Calculated properties

We ran DD-PBE0 on HSE06 geometries on Au on Si's site next to Ge on Si's site in diamond cubic Si (Fd-3m) (charge 0, spin 3/2, about C3v symmetry, nucleus: Au with 3 Si at 2.42 Å and 1 Ge at 2.52 Å, part of the defect and with the most spin) (remark: the ground state is unsure) and found that its net spin on the atom (in its Voronoi cell) is 0.500 electrons. We ran HISS on $\mathrm{C_{O}}$ in zincite (ZnO) (spin state with total moment 0 μB for defect charge +6 and 1 μB for defect charge +5, metastable form of the defect at charge +6) (remark: one charge is never the lowest (negative U); an unsure charge correction; one vibration describes it poorly; from an extrapolated curve; such barriers missed their lab check, and real ones can be far lower) and found that its Marcus capture barrier (electron capture at charge +6) is 0.04 eV and its Marcus capture barrier (hole capture at charge +5) is 0.00 eV. We ran RPBE//rev-vdW-DF2 on CH$_3$OH on C$_2$H$_5$/Ru(0001) at a precoverage of 5.9 C$_2$H$_5$/nm² (periodic surface cell of 1.02 square nanometres) (remark: the same calculation in rev-vdW-DF2 missed its lab check on clean surfaces; it binds differently on the clean surface) and found that its change in adsorption energy from the clean surface (positive if weaker) is 0.32 eV. When the ($\mathrm{O_{i}}$–$\mathrm{Al_{Zn}}$) defect complex in InGaZnO$_4$ (#10) (ordered-cation model, N↑ − N↓ equivalent to 0 μB at q = +1 and 1 μB at q = 0, q = +1 not in its lowest-energy configuration but a metastable one) is calculated with DFT-r2SCAN (remark: one charge is never the lowest (negative U)), the mass-weighted displacement ΔQ between the charge states (+1/0) is 5.17 amu^½ Å and the largest displacement of an atom between the charge states (+1/0) is 0.73 Å. We ran HSE06 on r²SCAN geometries on a Ga atom (bonded to 4 O; 3.28 Å from the defect) at an O vacancy holding two H (charge +2; as one H on metal and a hydroxyl; the missing O was bonded to 2 Ga and 1 Zn; nearest metals Ga at 1.5 Å, Zn at 2.4 Å, Ga at 2.5 Å, Zn at 3.1 Å and Zn at 3.3 Å) in amorphous Ga-Zn-O with Ga:Zn = 1:1 (remark: such values missed their lab check; a learned potential made the glass) and found that its quadrupole coupling C_Q of ⁷¹Ga is 19.1 MHz. When an O atom (bonded to 3 Ga; 3.92 Å from the defect) at an O vacancy holding one H (charge +1; as H on metal; the missing O was bonded to 3 Ga; nearest metals Ga at 1.8 Å, Ga at 2.2 Å, Ga at 2.3 Å, Ga at 3.1 Å and Ga at 3.6 Å) in amorphous Ga$_2$O$_3$ (a-Ga$_2$O$_3$) is calculated with HSE06 on r²SCAN geometries (remark: such values missed their lab check; a learned potential made the glass), the quadrupole coupling C_Q of ¹⁷O is 5.71 MHz. We ran PBEsol (partly with r²SCAN force constants) + T-matrix and Boltzmann transport on Co on Al's site in wurtzite AlN (P63mc) (charge +1, 5 unpaired electrons, no free-carrier scattering, 1e20 defects/cm³) (remark: the same calculation in r2SCAN missed its lab check on dopants that give free carriers; the defect's scattering is probably a little low; leaves out scattering by the defect's spin or reorientation) and found that its mean phonon-defect scattering rate from the force-constant change alone (2 THz) is 0.14 ns⁻¹, its mean phonon-defect scattering rate from the force-constant change alone (3 THz) is 0.65 ns⁻¹, its mean phonon-defect scattering rate from the force-constant change alone (4 THz) is 1.9 ns⁻¹, its mean phonon-defect scattering rate from the force-constant change alone (6 THz) is 11 ns⁻¹, its mean phonon-defect scattering rate from the force-constant change alone (8 THz) is 36 ns⁻¹ and its mean phonon-defect scattering rate from the force-constant change alone (12 THz) is 55 ns⁻¹. We ran PBE0-D3(BJ)/SMD//B3LYP-D4 on the hydrolysis of the Si–F bond of Si(OH)$_3$-F in water (microsolvated with 1 extra H2O, in neat H2O, associative (via adduct)) (remark: this method missed its lab check) and found that its Gibbs energy barrier at 25 °C (largest rise from the reactants or any minimum reached first) is 95.1 kJ/mol and its log10 of the Eyring rate per bond in s⁻¹ (25 °C, in pure water) is -3.9. When an O atom (bonded to 4 In; 2.34 Å from the defect) at interstitial H (charge -1; as a hydroxyl; nearest metals In at 2.6 Å, In at 2.7 Å, In at 2.8 Å, In at 2.8 Å and In at 2.9 Å) in amorphous In$_2$O$_3$ (a-In$_2$O$_3$) is calculated with HSE06 on r²SCAN geometries (remark: such values missed their lab check; a learned potential made the glass; metals trap two of the electrons, and in HSE06 such forms are almost never as stable as charge +1; includes a lasting rearrangement of the glass), the quadrupole coupling C_Q of ¹⁷O is 1.96 MHz. We ran DFT-r2SCAN on an O vacancy with added 2 H near the interface of amorphous HfO2 on amorphous Al2O3 (0.1 Å into the amorphous Al2O3 from interface 1) (remark: one site in one model; not checked against measurements) and found that its binding energy (positive if bound) relative to 2 free H atoms (charge 0 before and after) is 6.15 eV and its binding energy (positive if bound) relative to 2 free H atoms (Fermi level at the CBM of amorphous HfO2) is 5.77 eV. We ran optB86b-vdW on r²SCAN geometries on $\mathrm{Ni_{Sc}}$ in ScAl (#221) (rich limits from the elemental reference phases or the onset of spontaneous vacancy formation, neglecting secondary compound phases) (remark: not checked against measurements; may not be converged with the cell's size) and found that its solution energy (Sc-rich, Ni from bulk Ni) is 0.34 eV and its solution energy (Al-rich, Ni from bulk Ni) is -0.61 eV. We ran ωB97X-D3(BJ) on the prereaction complex for the insertion NiCl$_2$(g) + SiF$_2$(g) → Ni(SiClF$_2$)Cl(g) (triplet state) and found that its Ni-Cl distance (bond that the reaction breaks) is 2.30 Å, its Ni-Cl Mayer bond order (bond that the reaction breaks) is 0.58, its Ni-Si distance (bond that the reaction forms) is 2.73 Å, its Ni-Si Mayer bond order (bond that the reaction forms) is 0.07, its Si-Cl distance (bond that the reaction forms) is 2.35 Å and its Si-Cl Mayer bond order (bond that the reaction forms) is 0.66. We ran PBE0-D3(BJ)//ωB97X-D3(BJ) on the protonolysis reaction NbBr$_5$ + CH$_3$CH(CH$_3$)OH → Nb(CH$_3$CH(CH$_3$)O)Br$_4$ + HBr in the gas phase (remark: the same calculation in ωB97M-V missed its lab check on transition metals' reaction enthalpies) and found that its reaction enthalpy at 298 K is -41.1 kJ/mol. When an O atom (in C4H13HfN2O; bonded to H and Hf, and to Hf of the surface) of the adsorbed product of the step O-Hf(NMe2)3* + H2O → O-Hf(NMe2)2(OH)* + HNMe2 (earlier: Hf(NMe2)4 binds at O-H and loses NMe2 as HNMe2) on hydroxylated monoclinic HfO2(001), with 7.6 bridging OH per nm² (coverage 0.95 per nm²) is calculated with HSE06 ΔSCF on r²SCAN+rVV10 geometries (remark: its lab check passed, but had no case like this; the product may have lower forms), the core-level O 1s binding energy (from the vacuum level of the adsorbate-free surface, calibrated to one measured line) is 536.94 eV and the core-level O 1s binding-energy shift (relative to the substrate's own line) is 1.63 eV. When a C atom (in a molecule with no bond to the surface; bonded to H, 2 C and Ru; C-C 1.44 to 1.52 Å, C-Ru 2.15 Å; one of 4 alike) of intact adsorbed (benzene)(1,3-cyclohexadiene)ruthenium on a-Al$_2$O$_3$ functionalized with OH at 7.2 groups/nm² (coverage = 0.90/nm2) is calculated with PBEsol ΔSCF on r²SCAN+rVV10 geometries (remark: not checked against measurements; one small patch, and a learned potential made the glass; the surface is metastable, as it has a lower form), the core-level C 1s binding-energy shift (relative to C bonded to H, 2 C and Ru in gaseous Ru(C6H6)(chd), a mean over 4 such atoms) is -0.86 eV. We ran r²SCAN with semicore states on the 24 Zn atoms in amorphous In-Zn oxide (In:Zn = 2:1) (defect-free, quenched sample 4) (remark: such values missed their lab check; a learned potential made the glass) and found that its mean size of the quadrupole coupling C_Q of ⁶⁷Zn (over all) is 20.2 MHz, its mean size of the quadrupole coupling C_Q of ⁶⁷Zn (over the 16 bonded to 4 O) is 19.6 MHz and its mean size of the quadrupole coupling C_Q of ⁶⁷Zn (over the 8 bonded to 5 O) is 21.6 MHz. When an O atom (neighbours Zn at 1.96 Å (which has 4 O), Zn at 2.00 Å (4 O), Zn at 2.12 Å (5 O), In at 2.23 Å (6 O)) in amorphous In-Zn-O with In:Zn = 1:2 (pristine, quenched model 4, 1 eV broadening, energies calibrated against the measured ZnO peak) is calculated with LAK with a full core hole on r²SCAN geometries (remark: such values missed their lab check; a learned potential made the glass), the onset of the O K-edge absorption (where the cross-section reaches 0.25 Mb) is 531.99 eV, the centroid of the O K-edge absorption (over 528 to 548 eV) is 538.21 eV, the peak energy of the O K-edge absorption (1st of 2 peaks) is 533.9 eV and the peak energy of the O K-edge absorption (2nd of 2 peaks) is 538.0 eV. We ran DFT-r2SCAN on Pb in bcc Mo at the Σ = 3 symmetric tilt boundary, GB plane (112), rotation axis [1$\bar{1}$0] (Mo substitutional site, 1.4 Å off the boundary plane, 1 solute/0.73 nm²) (remark: this method missed its lab check) and found that its segregation energy from a substitutional site in bulk Mo (negative if bound) is -0.40 eV. We ran r²SCAN+rVV10 on the band of the O-H stretch of OH bonded to three La (one mode per cell) at the reacting site after the step O-H* + HfCl4 → O-HfCl3* + HCl on hydroxylated hexagonal La$_2$O$_3$(0001) at a coverage of 10.0 OH per nm² (slab model with a cell area of 1.2 nm²) (remark: not checked against measurements; one of several forms of this termination; the product may have lower forms) and found that its infrared intensity (per cell, field normal to the surface) is 16 km/mol. We ran TASK on N on O's site near the interface of amorphous SiO2 on amorphous InGaZnO4 (1.3 Å into the amorphous SiO2 from interface 1) (remark: one site in one model; the same calculation in HSE06 missed its lab check) and found that its transition level above valence band of amorphous InGaZnO4 (0/-1) is 1.03 eV. We ran DFT-r2SCAN on Lu-doped InGaZnO$_4$ (R3m, 11.1% of Ga sites substituted, 1.4×10²¹ cm⁻³) (host crystal with unmixed Ga and Zn layers at its undoped r2SCAN lattice constants, regularly spaced neutral dopants, without spin-orbit effects) (remark: the same calculation in HSE06 missed its lab check) and found that its calculated change in the band gap on doping (between the host-like band edges) is 0.103 eV. We ran DFT-r2SCAN on a Ga vacancy near the interface of Al$_2$O$_3$ on In$_{0.5}$Ga$_{0.5}$As(001) with As surface termination (8.4 Å deep in In$_{0.5}$Ga$_{0.5}$As at the lower interface 2, As-terminated In$_{0.5}$Ga$_{0.5}$As(001)/Al$_2$O$_3$, 4 As neighbours) (remark: one site in one model; the defect moves or rebonds away from this site; the same calculation in HSE06 missed its lab check) and found that its effective correlation energy U (charge -1) is -0.19 eV. When N diffusion along the Σ5 twist grain boundary on the (001) plane of fcc Ir is calculated with RPBE (remark: the same calculation in r2SCAN missed its lab check), the activation energy including any defect formation (along [310]) is 1.58 eV, the activation energy including any defect formation (along [-130]) is 1.58 eV, the activation energy in the easiest direction minus the bulk's is -0.43 eV and the activation energy in the easiest direction minus the bulk's, plus the segregation energy is -1.91 eV. We ran rev-vdW-DF2 on the band of the symmetric Si-O stretch of O bonded to C and Si (mixed with the Si-C stretch of CH2 bonded to C and Si; skeletal bend at Si bonded to C, N and two O; the higher in wavenumber of 2 such; one mode per cell) at the reacting site after the step N-H* + Si(nPr)(OMe)3 → N-Si(nPr)(OMe)2* + MeOH on β-Si$_3$N$_4$(0001) covered with NH$_2$ (6.0 nm⁻²) and NH (6.0 nm⁻²) (slab model with a cell area of 1.5 nm²) (remark: not checked against measurements; the product may have lower forms) and found that its infrared intensity (per cell, field normal to the surface) is 3.8 km/mol.